First-principles data

Q: What does rev-vdW-DF2 give for Al(CH3CH(CH2)CH3)3 adsorbed on Al/Ni-terminated NiAl(110) precovered with 1.8 CH2CHCH2 per nm² (supercell area of 1.64 nm²)?
A: The net Bader charge on the adsorbate is -0.27 e, the work function change on adsorption is 0.06 eV and the highest harmonic wavenumber of the adsorbate is 3001 cm-1.

Q: What does rev-vdW-DF2 give for SiH2I2 adsorbed on Ni/Si-terminated NiSi(111) precovered with 1.9 acac per nm² (1.54 nm² cell, acac: acetylacetonate)?
A: The net Bader charge on the adsorbate is -0.02 e, the work function change on adsorption is 0.28 eV and the highest harmonic wavenumber of the adsorbate is 2251 cm-1.

Task: estimate the rev-vdW-DF2 result for CH3CH2O adsorbed on Ir(111) precovered with 2.5 Me-amd per nm² (1.61 nm² cell, Me-amd: N,N'-dimethylacetamidinate).
Answer: net Bader charge on the adsorbate -0.48 e, work function change on adsorption 0.02 eV and highest harmonic wavenumber of the adsorbate 2976 cm-1

Task: estimate the rev-vdW-DF2 result for SiH2I adsorbed on Si-terminated Mo3Si(110) precovered with 8.9 Cl per nm² (supercell area of 1.35 nm²) (remark: the layer rearranges into a higher form than its reference, and a lower one may exist).
Answer: net Bader charge on the adsorbate 0.07 e, work function change on adsorption -0.25 eV and highest harmonic wavenumber of the adsorbate 2194 cm-1

Q: What does r²SCAN+rVV10 give for N2 adsorbed on H-terminated 4H-SiC(0001), with one H on each top Si atom (adsorbed as the whole molecule, 1.02 per square nanometre)?
A: The net Bader charge on the adsorbate is -0.01 e and the vacuum level shift on adsorption is -0.01 eV.

Q: What does rev-vdW-DF2 give for CH3 adsorbed on Si-terminated IrSi(011) (axes b < a < c) precovered with 8.9 Cl per nm² (1.57 nm² cell)?
A: The net Bader charge on the adsorbate is -0.58 e, the work function change on adsorption is -0.13 eV and the highest harmonic wavenumber of the adsorbate is 3063 cm-1.

Q: What does rev-vdW-DF2 give for Ni(CH2CHCH2)Cp adsorbed on Si-terminated NiSi2(111) precovered with 2.6 N(CH3)2 per nm² (supercell area of 1.15 nm²)?
A: The net Bader charge on the adsorbate is -0.69 e, the work function change on adsorption is -0.24 eV and the highest harmonic wavenumber of the adsorbate is 3154 cm-1.

Task: estimate the rev-vdW-DF2 result for NH2NH on Mo(321) with 3.6 preadsorbed N(CH3)2 per nm² (supercell area of 1.11 nm²).
Answer: net Bader charge on the adsorbate -0.52 e, work function change on adsorption -0.30 eV and highest harmonic wavenumber of the adsorbate 3323 cm-1

Task: estimate the rev-vdW-DF2 result for TiF4 adsorbed on Al-terminated γ-TiAl(110) precovered with 8.8 CH3 per nm² (1.37 nm² cell) (remark: the surface itself rearranges; the layer rearranges into a higher form than its reference, and a lower one may exist; the layer has a lower arrangement that the search missed; the search may have missed a lower arrangement of the layer; may include a further rebuilding of the surface; the layer is metastable).
Answer: net Bader charge on the adsorbate -2.04 e, work function change on adsorption -0.29 eV and highest harmonic wavenumber of the adsorbate 510 cm-1

Task: estimate the rev-vdW-DF2 result for SiH3SiH2SiH2 adsorbed on silicon-terminated CoSi2(111) with a precoverage of 4.0 cyclopentadienyl per nm² (supercell area of 1.49 nm²) (remark: the layer has a lower arrangement that the search missed).
Answer: net Bader charge on the adsorbate -0.08 e, work function change on adsorption 0.15 eV and highest harmonic wavenumber of the adsorbate 2152 cm-1

Q: What does rev-vdW-DF2 give for CH2C(O)CHCCH adsorbed on the Al/Ru-terminated RuAl(110) surface?
A: The net Bader charge on the adsorbate is -1.72 e, the work function change on adsorption (one adsorbate per 1.01 nm²) is -0.44 eV and the highest harmonic wavenumber of the adsorbate is 3105 cm-1.

Q: What does r²SCAN+rVV10 give for WCl5 on 1 ML H-capped Si(110) (one H atop each top Si) (adsorbed as the whole molecule, 0.80 per square nanometre)?
A: The net Bader charge on the adsorbate is -0.12 e, the vacuum level shift on adsorption is 0.49 eV and the magnitude of the adsorbate's Hirshfeld spin moment is 1.00 μB.

Q: What does rev-vdW-DF2 give for Rh(hfac)(CO)2 adsorbed on Rh(211) precovered with 10.1 H per nm² (1.78 nm² cell, hfac: hexafluoroacetylacetonate)?
A: The net Bader charge on the adsorbate is -1.08 e, the work function change on adsorption is 0.19 eV and the highest harmonic wavenumber of the adsorbate is 3074 cm-1.

Task: estimate the rev-vdW-DF2 result for the Al(C2H5)3 adsorbate on the IrAl(110) slab with mixed Al–Ir termination and a pre-existing adlayer of 2.9 PF3 units per nm² (supercell area of 1.02 nm²) (remark: a bond is so stretched that an adsorbate may be little more than its pieces; an adsorbed state may be short-lived; it may split as it lands).
Answer: net Bader charge on the adsorbate 0.41 e, work function change on adsorption -0.36 eV and highest harmonic wavenumber of the adsorbate 3052 cm-1

Task: estimate the rev-vdW-DF2 result for O-precovered Ru(0001) (5.9 O per nm²) with adsorbed HCO (supercell area of 1.02 nm²).
Answer: net Bader charge on the adsorbate -0.40 e, work function change on adsorption -0.05 eV and highest harmonic wavenumber of the adsorbate 2903 cm-1

Q: What does r²SCAN+rVV10 give for HNMe2 adsorbed on Ge(100)-(2×1), with one SH and one H on each dimer, and every SH on the same side of the row (adsorbed as the whole molecule, 0.78 per square nanometre) (remark: at best metastable, as a reacted form is lower in r2SCAN+rVV10)?
A: The net Bader charge on the adsorbate is 0.00 e and the vacuum level shift on adsorption is -0.19 eV.

Q: What does rev-vdW-DF2 give for CH2OH adsorbed on Si-terminated ZrSi2(021) (axes c < a < b)?
A: The net Bader charge on the adsorbate is -0.68 e, the work function change on adsorption (one adsorbate per 0.92 nm²) is -0.49 eV and the highest harmonic wavenumber of the adsorbate is 3498 cm-1.

Task: estimate the r²SCAN+rVV10 result for CO2 adsorbed at the bare (10-10) facet of GaN (adsorbed as the whole molecule, 1.01 per square nanometre).
Answer: net Bader charge on the adsorbate -0.41 e and vacuum level shift on adsorption 0.61 eV

Task: estimate the r²SCAN+rVV10 result for GaMe3 adsorbed on Pt(111), with a quarter layer of O in fcc hollows (2×2) (adsorbed as the whole molecule, 0.94 per square nanometre) (remark: at best metastable, as a reacted form is lower in r2SCAN+rVV10).
Answer: net Bader charge on the adsorbate 0.14 e and work function change on adsorption -0.18 eV

Q: What does rev-vdW-DF2 give for Al(N(CH3)2) adsorbed on Al/Rh-terminated RhAl(110) precovered with 15.8 Al per nm² (1.01 nm² cell) (remark: the surface itself rearranges)?
A: The net Bader charge on the adsorbate is -0.33 e, the work function change on adsorption is -0.68 eV and the highest harmonic wavenumber of the adsorbate is 2991 cm-1.

Task: estimate the rev-vdW-DF2 result for AlH(hfac) adsorbed on Al/Cu-terminated η2-CuAl(001) (axes b < c < a) (hfac: hexafluoroacetylacetonate) (remark: some starts fell apart, so it may be short-lived).
Answer: net Bader charge on the adsorbate -1.24 e, work function change on adsorption (one adsorbate per 1.48 nm²) 0.49 eV and highest harmonic wavenumber of the adsorbate 3102 cm-1

Task: estimate the rev-vdW-DF2 result for Zr(C2H4)Br3 adsorbed on Al-terminated D023-ZrAl3(110).
Answer: net Bader charge on the adsorbate -2.00 e, work function change on adsorption (one adsorbate per 1.47 nm²) 0.05 eV and highest harmonic wavenumber of the adsorbate 2972 cm-1

Task: estimate the rev-vdW-DF2 result for atomic H adsorbed on Ni-terminated δ-Ni2Si(100) (axes b < a < c) precovered with 15.3 Si per nm² (supercell area of 1.05 nm²).
Answer: net Bader charge on the adsorbate -0.62 e, work function change on adsorption 0.07 eV and highest harmonic wavenumber of the adsorbate 2004 cm-1

Q: What does rev-vdW-DF2 give for HfCpCl adsorbed on Hf/N-terminated HfN(100)?
A: The net Bader charge on the adsorbate is -0.22 e, the work function change on adsorption (one adsorbate per 1.03 nm²) is 0.28 eV and the highest harmonic wavenumber of the adsorbate is 3152 cm-1.

Q: What does rev-vdW-DF2 give for SiH3Cl adsorbed on Si-terminated C54-TiSi2(111) precovered with 3.9 (Cp) per nm² (1.82 nm² cell) (remark: the layer has a lower arrangement that the search missed)?
A: The net Bader charge on the adsorbate is -0.03 e, the work function change on adsorption is 0.15 eV and the highest harmonic wavenumber of the adsorbate is 2220 cm-1.

Task: estimate the rev-vdW-DF2 result for WCl6 adsorbed on the silicon-terminated (112) face of tetragonal WSi2 already covered with 7.2 hydrogen atoms per square nanometer (supercell area of 1.24 nm²) (remark: the layer rearranges into a higher form than its reference, and a lower one may exist; a ligand has nearly left the adsorbed molecule).
Answer: net Bader charge on the adsorbate -1.27 e, work function change on adsorption 0.56 eV and highest harmonic wavenumber of the adsorbate 386 cm-1

Task: estimate the rev-vdW-DF2 result for TaI5 on Si-terminated TaSi2(10-12) with 11.8 preadsorbed Si atoms per nm² (supercell area of 1.53 nm²) (remark: an adsorbed state may be short-lived).
Answer: net Bader charge on the adsorbate -0.42 e, work function change on adsorption 0.13 eV and highest harmonic wavenumber of the adsorbate 162 cm-1

Task: estimate the r²SCAN+rVV10 result for NH2 adsorbate on an AlN(10-10) slab whose top Al each carry one F and whose top N each carry one H (adsorbed as the whole molecule, 1.08 per square nanometre).
Answer: net Bader charge on the adsorbate 0.03 e, vacuum level shift on adsorption -0.74 eV and magnitude of the adsorbate's Hirshfeld spin moment 0.94 μB

Task: estimate the r²SCAN+rVV10 result for BMe3 adsorbed on bare monoclinic HfO2(-111) (coverage 0.76 per nm², intact).
Answer: net Bader charge on the adsorbate 0.02 e and vacuum level shift on adsorption -0.17 eV

Task: estimate the r²SCAN+rVV10 result for Ru(EtCp)2 adsorbed on bare Cu(100) (coverage 0.99 per nm², intact) (remark: partly dissociated, with a bond stretched by over 18%).
Answer: net Bader charge on the adsorbate -0.42 e and work function change on adsorption -1.39 eV

Task: estimate the rev-vdW-DF2 result for SiH2Cl(ads) on NbSi2(10-12) (Si-term., 3.9 N(CH3)2/nm² preadsorbed) (supercell area of 1.53 nm²).
Answer: net Bader charge on the adsorbate -0.68 e, work function change on adsorption 0.18 eV and highest harmonic wavenumber of the adsorbate 1612 cm-1

Task: estimate the rev-vdW-DF2 result for PF on Si-terminated Mo5Si3(110).
Answer: net Bader charge on the adsorbate -0.46 e, work function change on adsorption (one adsorbate per 1.01 nm²) 0.34 eV and highest harmonic wavenumber of the adsorbate 659 cm-1